First-principles data

We ran DD-RSH-CAM on ordered Cs₁.₅Li₀.₅Mo₀.₅W₀.₅O₄ in P3m1, #156 and found that its calculated smallest valence-to-conduction band gap at the same k-point is 8.568 eV. We ran LDA on LuInB₂O₆ in R3̄, #148 and found that its calculated smallest valence-to-conduction band gap at the same k-point is 4.160 eV. When Ca₂CuO₂Cl in R3̄m, #166 is calculated with M06, the calculated smallest valence-to-conduction band gap at the same k-point is 5.286 eV. When YAl₂Ga₂N₅ in R3m, #160 is calculated with r2SCAN+rVV10, the calculated smallest valence-to-conduction band gap at the same k-point is 2.455 eV. When ordered Hf₀.₂Ti₀.₈S₂ in C2/m, #12 ((001) plane strained biaxially by -1.6%) is calculated with HSE06, the calculated smallest valence-to-conduction band gap at the same k-point is 0.788 eV. We ran HISS+SOC on ordered NaCuS₀.₅Se₀.₅ in Amm2, #38 and found that its calculated smallest valence-to-conduction band gap at the same k-point is 2.448 eV. When Rb₂Li₂CaZnSe₄ in C222, #21 is calculated with HSE06, the calculated smallest valence-to-conduction band gap at the same k-point is 3.331 eV. When BaSrCdB₂O₆ in Cm, #8 is calculated with HISS, the calculated smallest valence-to-conduction band gap at the same k-point is 5.901 eV. We ran WC on Sr2SbBr in R-3m and found that its calculated smallest valence-to-conduction band gap at the same k-point is 0.892 eV. When AgAlCl3Br in P1 is calculated with LDA, the calculated smallest valence-to-conduction band gap at the same k-point is 3.219 eV. When BiSbO₃ in Pna2₁, #33 (uniaxial strain ∥ [100]: -1.5%) is calculated with HSE06, the calculated smallest valence-to-conduction band gap at the same k-point is 3.445 eV. When ordered In₀.₅Ga₀.₂₅Al₀.₂₅P₀.₇₅Sb₀.₂₅ in Cm, #8 ((001) plane strained biaxially by +1%) is calculated with HSE06, the calculated smallest valence-to-conduction band gap at the same k-point is 0.945 eV, the total energy per atom referenced to zero strain is 1.596 meV per atom and the average in-plane stress (tensile positive) is 1.013 GPa. We ran rSCAN on CdGaAsS in R3m, #160 ((0001) plane strained biaxially by +2%) and found that its calculated smallest valence-to-conduction band gap at the same k-point is 0.837 eV. When ordered Cd₀.₅Zn₀.₅S in R3m, #160 (shear strain of +1.5% between the [0001] and [112̄0] directions) is calculated with PBEsol, the calculated smallest valence-to-conduction band gap at the same k-point is 1.234 eV. We ran RS-DDH on Ga₂AlPAs₂ in P3m1, #156 ((0001) plane strained biaxially by -0.75%) and found that its calculated smallest valence-to-conduction band gap at the same k-point is 1.804 eV. When Ra₂ZnSeO₆ in Fm3̄m, #225 (keeping the Ra₂ZnTeO₆ lattice) is calculated with HSE06 (remark: doubtful), the calculated smallest valence-to-conduction band gap at the same k-point is 0.706 eV.